At the r2SCAN meta-GGA level, ScRhBi in F-43m shows a net moment of 0.00 μB/atom.